First-principles data

amorphous Hf0.5Zr0.5O2 on an amorphous SiO2 substrate, Hf atom (bonded to 7 O at 2.10 to 2.31 Å; 3.0 Å into the amorphous Hf0.5Zr0.5O2 from the interface) in a stack
functional: PBEsol ΔSCF on HSE06 geometries
remark: atoms' shifts narrowly missed their lab check; one small model of the interface; the frozen core made Hf's shifts 21% too large in test molecules
Hf 4f XPS peak shift towards higher binding energy from the average position inside the amorphous Hf0.5Zr0.5O2: 0.25 eV
initial-state contribution to the Hf 4f core-level shift relative to the mean line inside the amorphous Hf0.5Zr0.5O2: 0.24 eV
electronic relaxation contribution to the Hf 4f BE shift from the average over interior hafnium atoms of the amorphous Hf0.5Zr0.5O2: 0.01 eV

InGaZnO4 (IGZO) (P2/m), Hf substituting for In adjacent to Al substituting for Ga (HfIn–AlGa), Ga and Zn ordered in rows, charge +1, on the In site with 6 O at 2.17 to 2.23 Å, atom: Hf with 7 O at 2.07 to 2.34 Å, part of the defect
functional: PBEsol ΔSCF on r2SCAN geometries
remark: such values missed their lab check, which had only other elements; the frozen core may make Hf's shifts 10 to 20% too large
Hf 4f core-level binding energy shift relative to substitutional Hf on the Ga site in charge state +1: 0.36 eV

HfO2 on SiO2 (both amorphous, model 2), Hf atom (bonded to 7 O at 1.99 to 2.45 Å; 0.6 Å into the amorphous HfO2 from the interface) in a stack
functional: r2SCAN ΔSCF on HSE06 geometries
remark: atoms' shifts narrowly missed their lab check; one small model of the interface; the frozen core made Hf's shifts 21% too large in test molecules
Hf 4f XPS peak shift towards higher binding energy from the average position inside the amorphous HfO2: 0.45 eV

monoclinic hafnium oxide, C substituting for O adjacent to C substituting for O (CO–CO), charge 0, on the O site with 4 Hf at 2.14 to 2.25 Å and the O site with 3 Hf at 2.04 to 2.14 Å, atom: Hf with 5 O at 2.02 to 2.42 Å and 2 C at 2.14 to 2.18 Å, 2.1 Å from the defect
functional: PBEsol ΔSCF on r2SCAN geometries
remark: such values missed their lab check, which had only other elements; the frozen core may make Hf's shifts 10 to 20% too large
Hf 4f BE shift vs. pristine crystal: -1.20 eV

monoclinic HfO2(010) sandwiched between TiN(001) electrodes with an excess of 3.7 O atoms/nm², Hf atom (bonded to 5 O at 1.99 to 2.19 Å and 1 F at 2.02 Å; bonded to the added F; 3.6 Å into the monoclinic HfO2(010) from the electrode's outer plane) at interstitial F (2.6 Å into the monoclinic HfO2(010) from the electrode's outer plane) in a stack
functional: r2SCAN ΔSCF
remark: atoms' shifts narrowly missed their lab check; one small model of the interface; includes a wider rearrangement of the stack; the shift's zero is unsure by a few tenths of an eV; the frozen core made Hf's shifts 21% too large in test molecules
Hf 4f binding energy shift referenced to the average in defect-free monoclinic HfO2(010) at 3–5.5 Å from the metal: -0.43 eV

ordered Hf0.5Zr0.5O2 (Pc), N substituting for O adjacent to C substituting for O (NO–CO), polar orthorhombic phase, Hf and Zr in alternate (001) planes, charge +3, on the O site with 2 Hf at 2.04 to 2.13 Å and 1 Zr at 2.17 Å and the O site with 2 Hf at 2.13 to 2.25 Å and 2 Zr at 2.13 to 2.26 Å, atom: Hf with 5 O at 2.05 to 2.14 Å, 1 N at 2.22 Å and 1 C at 2.32 Å, 2.2 Å from the defect
functional: PBEsol ΔSCF on r2SCAN geometries
remark: such values missed their lab check, which had only other elements; the frozen core may make Hf's shifts 10 to 20% too large
Hf 4f BE shift vs. pristine crystal: 0.07 eV

amorphous HfO2 on an amorphous Al2O3 substrate, Hf atom (bonded to 5 O at 2.02 to 2.46 Å and 1 Hf at 3.43 Å; 1.7 Å from the defect's centre; 4.4 Å into the amorphous HfO2 from the interface) at an O vacancy (charge 0; 3.1 Å into the amorphous HfO2 from the interface) in a stack
functional: PBEsol ΔSCF on HSE06 geometries
remark: atoms' shifts narrowly missed their lab check; one small model of the interface; the frozen core made Hf's shifts 21% too large in test molecules
Hf 4f BE shift vs. the same atom without the defect: -0.24 eV
Hf 4f initial-state shift referenced to the same atom without the defect: 0.21 eV
core-hole screening contribution to the Hf 4f shift with respect to the same atom in the absence of the defect: -0.45 eV

amorphous HfO2 on monolayer WS2, Hf atom (bonded to 6 O at 1.96 to 2.34 Å; 2.2 Å into the amorphous HfO2 from the interface) in a stack
functional: PBEsol ΔSCF on HSE06+D3(BJ) geometries
remark: atoms' shifts narrowly missed their lab check; one small model of the interface; the frozen core made Hf's shifts 21% too large in test molecules
Hf 4f XPS peak shift towards higher binding energy from the average position inside the amorphous HfO2: -0.19 eV
initial-state contribution to the Hf 4f core-level shift relative to the mean line inside the amorphous HfO2: -0.18 eV
electronic relaxation contribution to the Hf 4f BE shift from the average over interior hafnium atoms of the amorphous HfO2: -0.01 eV

amorphous HfO2 on monolayer MoS2, Hf atom (bonded to 7 O at 2.09 to 2.32 Å; 5.5 Å into the amorphous HfO2 from the interface) in a stack
functional: r2SCAN ΔSCF on HSE06+D3(BJ) geometries
remark: atoms' shifts narrowly missed their lab check; one small model of the interface; the frozen core made Hf's shifts 21% too large in test molecules
Hf 4f XPS peak shift towards higher binding energy from the average position inside the amorphous HfO2: 0.32 eV

HfO2/SiO2 on Si(001) (model 2), Hf atom (bonded to 6 O at 1.96 to 2.19 Å; 1.2 Å into the amorphous HfO2 from the SiO2/HfO2 interface nearest the channel's lower face) in a stack
functional: HSE06 ΔSCF
remark: atoms' shifts narrowly missed their lab check; one small model of the interface; a final state kept from drawing electrons into an empty level; the frozen core made Hf's shifts 21% too large in test molecules
Hf 4f XPS peak shift towards higher binding energy from the average position inside the amorphous HfO2: -0.24 eV

quartz (silica) (P3_221), vacancy on the Si sublattice adjacent to Hf substituting for Si (VSi–HfSi), charge 0, atom: Hf with 6 O at 1.89 to 2.77 Å, part of the defect
functional: r2SCAN ΔSCF
remark: such values missed their lab check, which had only other elements; the frozen core may make Hf's shifts 10 to 20% too large
Hf 4f core-level binding energy shift relative to substitutional Hf on the Si site in charge state 0: 0.45 eV
initial-state Hf 4f binding-energy shift with respect to the Hf_Si defect with charge 0: 0.60 eV
final-state contribution to the Hf 4f core-level shift relative to Hf on the Si site in charge state 0: -0.15 eV

amorphous HfO2 on amorphous In2O3, Hf atom (bonded to 6 O at 2.02 to 2.43 Å and 1 F at 2.09 Å; bonded to the added F; 0.7 Å into the amorphous HfO2 from the interface) at an O vacancy with added 2 F (charge 0; 0.8 Å into the amorphous In2O3 from the interface) in a stack
functional: HSE06 ΔSCF
remark: atoms' shifts narrowly missed their lab check; one small model of the interface; the frozen core made Hf's shifts 21% too large in test molecules
Hf 4f BE shift vs. the same atom without the defect: 0.28 eV